First-principles data

At the harmonic transition-state theory on r2SCAN+rVV10//rev-vdW-DF2 level, the dissociation of adsorbed Mo(CO)₅ into adsorbed Mo(CO)₄ and CO on the Si-terminated Mo₃Si(110) surface (remark: the same calculation in rev-vdW-DF2 missed its lab check on barriers; the saddle is mainly another motion than the bond's breaking) shows a log10 of the backward rate constant in site⁻¹ s⁻¹ at 300 °C and unit coverages of 1.8. According to harmonic transition-state theory on RPBE//rev-vdW-DF2, TiCl₄(ads) + AlCl₃(ads) → AlCl₄(ads) + TiCl₃(ads) on Al-terminated γ-TiAl(110) (remark: may include the slab's own magnetism; close to its periodic image, so may depend on the cell's size) has a log10 of the backward rate constant in site⁻¹ s⁻¹ at 300 °C and unit coverages of 7.7. According to harmonic transition-state theory on RPBE//rev-vdW-DF2, dissociation of adsorbed CH₃N(CH₃)CH₂CH(CH₂)O into CH₃N(CH₃)CH₂CHCH₂* and O* on Al-terminated θ-CuAl₂(001) has a log10 of the backward rate constant in site⁻¹ s⁻¹ at 300 °C and unit coverages of -1.0. According to harmonic transition-state theory on rev-vdW-DF2, surface decomposition of CH₂* to CH* + H* on the Si termination of TaSi₂(101̄2) (remark: this method missed its lab check on barriers) has a log10 of the backward rate constant in site⁻¹ s⁻¹ at 300 °C and unit coverages of 7.3. According to harmonic transition-state theory on rev-vdW-DF2, the dissociation of adsorbed Si₃H₈ into adsorbed SiH₃SiH₂ and SiH₃ on the Si-terminated Mo₅Si₃(110) surface (remark: this method missed its lab check on barriers; it probably has a faster way to split; only an estimate, as no saddle converged; a reactant or product has no intact minimum) has a log10 of the backward rate constant in site⁻¹ s⁻¹ at 300 °C and unit coverages of -4.0. According to harmonic transition-state theory on r2SCAN+rVV10//rev-vdW-DF2, the reaction RuH(PF2)2(PF3)2* → Ru(PF2)2(PF3)2* + H* on Ru(0001) (remark: the same calculation in rev-vdW-DF2 missed its lab check on barriers) has a log10 of the backward rate constant in site⁻¹ s⁻¹ at 300 °C and unit coverages of 10.9. At the harmonic transition-state theory on r2SCAN+rVV10//rev-vdW-DF2 level, the elementary step Al(CH₃)₂I* + * → Al(CH₃)I* + CH₃* on Cu(111) (remark: the same calculation in rev-vdW-DF2 missed its lab check on barriers; a bond is so stretched that an adsorbate may be little more than its pieces) shows a log10 of the backward rate constant in site⁻¹ s⁻¹ at 300 °C and unit coverages of 9.3. According to harmonic transition-state theory on rev-vdW-DF2, RhH(PF₃)₄* dissociation into RhH(PF₃)₃* and PF₃* on P-precovered Rh(111) (5.1 P/nm²) (cell cross-section 1.57 nm^2) (remark: this method missed its lab check on clean surfaces' barriers; the surface itself rearranges) has a log10 of the backward rate constant in site⁻¹ s⁻¹ at 300 °C and unit coverages of -9.1. At the harmonic transition-state theory on r2SCAN+rVV10//rev-vdW-DF2 level, the Langmuir–Hinshelwood step Si₂H₆* + F* → SiH₃SiH₂* + HF* on the Si termination of RhSi(011) (structure type MnP, lattice constants b < a < c) (remark: the same calculation in rev-vdW-DF2 missed its lab check on barriers; an adsorbate has partly split; the barrier may be far too high, as the path may not begin at the reactant's lowest pose; probably too high; only an estimate, as no saddle converged) shows a log10 of the backward rate constant in site⁻¹ s⁻¹ at 300 °C and unit coverages of 8.9. At the harmonic transition-state theory on RPBE//rev-vdW-DF2 level, the dissociation of adsorbed AlH₂Cl into adsorbed AlHCl and H on the Al/Rh-terminated RhAl(110) surface (remark: a bond is so stretched that an adsorbate may be little more than its pieces; an earlier saddle may be higher) shows a log10 of the backward rate constant in site⁻¹ s⁻¹ at 300 °C and unit coverages of 11.8. At the harmonic transition-state theory on optB88-vdW//rev-vdW-DF2 level, cyclo[CH₂CH₂CH₂CH₂CHCH]* → cyclo[CH₂CH₂CH₂CHCHCH]* + H* on the Al-terminated (110) surface of Al₃Ti (remark: the same calculation in rev-vdW-DF2 missed its lab check on barriers; a lower minimum than the products' lies just after the saddle) shows a log10 of the backward rate constant in site⁻¹ s⁻¹ at 300 °C and unit coverages of 5.0. At the harmonic transition-state theory on r2SCAN+rVV10//rev-vdW-DF2 level, the reaction AlHI* → AlI* + H* on Mo(110) (remark: the same calculation in rev-vdW-DF2 missed its lab check on barriers) shows a log10 of the backward rate constant in site⁻¹ s⁻¹ at 300 °C and unit coverages of 10.7. At the harmonic transition-state theory on r2SCAN+rVV10//rev-vdW-DF2 level, the reaction ring-C6* → chain-C6* on Si-terminated tetragonal WSi2(112) (chain-C6: a chain of bare carbon atoms, ring-C6: a ring of bare carbon atoms) (remark: the same calculation in rev-vdW-DF2 missed its lab check on barriers) shows a decadic logarithm of the backward rate coefficient in s⁻¹ at 300 °C of -13.4. At the harmonic transition-state theory on optB88-vdW//rev-vdW-DF2 level, the reaction CH3NH2* → CH2NH2* + H* on Al-terminated RuAl(100) (remark: the same calculation in rev-vdW-DF2 missed its lab check on barriers) shows a log10 of the backward rate constant in site⁻¹ s⁻¹ at 300 °C and unit coverages of -0.9 and a log10 of the reaction probability per gas-surface collision at 300 °C of -7.1. At the harmonic transition-state theory on r2SCAN+rVV10//rev-vdW-DF2 level, the β-Mo₂N(001) surface reaction Mo(NH)(OH)(ad) + H(ad) → Mo(NH)(ad) + H₂O(ad) (Mo/N termination) (remark: the same calculation in rev-vdW-DF2 missed its lab check on barriers; the program warned about an electronic state; probably too high; only an estimate, as no saddle converged) shows a log10 of the backward rate constant in site⁻¹ s⁻¹ at 300 °C and unit coverages of 7.7. According to harmonic transition-state theory on RPBE//rev-vdW-DF2, the reaction SiCl3I* → SiCl2I* + Cl* on Si-terminated C49-TiSi2(021) (axes a < c < b) (remark: the surface itself rearranges; a bond is so stretched that an adsorbate may be little more than its pieces) has a log10 of the backward rate constant in site⁻¹ s⁻¹ at 300 °C and unit coverages of 1.8. At the harmonic transition-state theory on RPBE//rev-vdW-DF2 level, the dissociation of adsorbed SiH₃CH₃ into adsorbed CH₃ and SiH₃ on the Si-terminated NiSi₂(111) surface shows a log10 of the backward rate constant in site⁻¹ s⁻¹ at 300 °C and unit coverages of -9.2 and a log10 of the reaction probability per gas-surface collision at 300 °C of -20.4. According to harmonic transition-state theory on RPBE//rev-vdW-DF2, the elementary step *Si₂H₆ → 2 *SiH₃ on the Ru/Si-terminated (110) facet of CsCl-structured RuSi (remark: it probably has a faster way to split) has a log10 of the backward rate constant in site⁻¹ s⁻¹ at 300 °C and unit coverages of 5.4 and a log10 of the reaction probability per gas-surface collision at 300 °C of 0.0. At the harmonic transition-state theory on optB88-vdW//rev-vdW-DF2 level, the reaction Nb(CH3O)* + H* → Nb* + CH3OH* on Si-terminated NbSi2(10-12) (remark: the same calculation in rev-vdW-DF2 missed its lab check on barriers; the surface itself rearranges; a much lower path may exist) shows a log10 of the backward rate constant in site⁻¹ s⁻¹ at 300 °C and unit coverages of 8.9. According to harmonic transition-state theory on RPBE//rev-vdW-DF2, the reaction Co(EtCp)2* → Co(cyclo[C(CHCH3)CHCHCHCH])(EtCp)* + H* on Al/Co-terminated CoAl(110) has a log10 of the backward rate constant in site⁻¹ s⁻¹ at 300 °C and unit coverages of 9.3 and a log10 of the reaction probability per gas-surface collision at 300 °C of -13.8. At the harmonic transition-state theory on RPBE//rev-vdW-DF2 level, decomposition of surface-bound SiH₂OC(CH₃)(CHC(CH₃)(O)) to adsorbed acetylacetonate and adsorbed SiH₂ on iridium (211) (acac: acetylacetonate) (remark: the saddle has no imaginary mode on a rigid slab; the barrier may be too low, as DFT didn't follow the whole path) shows a log10 of the backward rate constant in site⁻¹ s⁻¹ at 300 °C and unit coverages of 3.7. At the harmonic transition-state theory on r2SCAN+rVV10//rev-vdW-DF2 level, the reaction CHCHCCHCH* → CHCHC* + C2H2* on Si-terminated PtSi(011) (axes b < a < c) (remark: the same calculation in rev-vdW-DF2 missed its lab check on barriers; a lower minimum than the products' lies just after the saddle) shows a log10 of the backward rate constant in site⁻¹ s⁻¹ at 300 °C and unit coverages of 0.9. According to harmonic transition-state theory on RPBE//rev-vdW-DF2, the reaction HI* → H* + I* on Si-terminated hexagonal MoSi2(10-11) (remark: the surface itself rearranges) has a log10 of the backward rate constant in site⁻¹ s⁻¹ at 300 °C and unit coverages of 0.4. According to harmonic transition-state theory on RPBE//rev-vdW-DF2, the reaction SiH3OCH(CH2N(CH3)2)(CH3)* → SiH2OCH(CH2N(CH3)2)(CH3)* + H* on Ni/Si-terminated NiSi(010) (axes b < a < c) (remark: it probably has a faster way to split) has a log10 of the backward rate constant in site⁻¹ s⁻¹ at 300 °C and unit coverages of 6.5 and a log10 of the reaction probability per gas-surface collision at 300 °C of -9.6. At the harmonic transition-state theory on optB88-vdW//rev-vdW-DF2 level, the reaction Al(CH3CH(CH2)CH3)3Cl* → Al(CH3CH(CH2)CH3)2Cl* + CH3CH(CH2)CH3* on Al/Ir-terminated IrAl(110) (remark: the same calculation in rev-vdW-DF2 missed its lab check on barriers; an adsorbate has partly split; the path may not begin at the reactant's pose; DFT didn't follow the whole path) shows a log10 of the backward rate constant in site⁻¹ s⁻¹ at 300 °C and unit coverages of 0.9. At the harmonic transition-state theory on r2SCAN+rVV10//rev-vdW-DF2 level, the reaction H2O* + Cl* → HCl* + OH* on Ni-terminated δ-Ni2Si(100) (axes b < a < c) (remark: the same calculation in rev-vdW-DF2 missed its lab check on barriers) shows a log10 of the backward rate constant in site⁻¹ s⁻¹ at 300 °C and unit coverages of 12.8. According to harmonic transition-state theory on r2SCAN+rVV10//rev-vdW-DF2, breakdown of Co(CO)(NO) already adsorbed on Co/Si-terminated CoSi(100) into Co(CO)* and NO* (remark: the same calculation in rev-vdW-DF2 missed its lab check on barriers; the energy of spin polarization is rev-vdW-DF2's; an earlier saddle may be higher; the slab's lower magnetic state isn't used) has a log10 of the backward rate constant in site⁻¹ s⁻¹ at 300 °C and unit coverages of 10.7. According to harmonic transition-state theory on r2SCAN+rVV10//rev-vdW-DF2, the reaction Al(EtCp)I* → Al(EtCp)* + I* on Al/Ni-terminated NiAl(110) (remark: the same calculation in rev-vdW-DF2 missed its lab check on barriers; no saddle was found on the path) has a log10 of the backward rate constant in site⁻¹ s⁻¹ at 300 °C and unit coverages of 6.7. According to harmonic transition-state theory on RPBE//rev-vdW-DF2, Si₂H₆* dissociation to SiH₃SiH₂* + H* over Si-precovered, Si-terminated CoSi₂(111) (16.1 adatoms/nm²) (cell cross-section 1.12 nm^2) has a log10 of the backward rate constant in site⁻¹ s⁻¹ at 300 °C and unit coverages of 0.3 and a log10 of the reaction probability per gas-surface collision at 300 °C of -10.3. According to harmonic transition-state theory on r2SCAN+rVV10//rev-vdW-DF2, the elementary step W(C₂H₅)F₅* + * → WF₅* + C₂H₅* on W(110) (remark: the same calculation in rev-vdW-DF2 missed its lab check on barriers; only an estimate, as no saddle converged; a reactant or product has no intact minimum) has a log10 of the backward rate constant in site⁻¹ s⁻¹ at 300 °C and unit coverages of -1.7. According to harmonic transition-state theory on rev-vdW-DF2, the dissociation of adsorbed Al(C₂H₅)I into adsorbed AlI and C₂H₅ on the Al-terminated Al₃Ta(110) surface (remark: this method missed its lab check on barriers; the surface itself rearranges; the saddle has no imaginary mode on a rigid slab) has a log10 of the backward rate constant in site⁻¹ s⁻¹ at 300 °C and unit coverages of 9.9.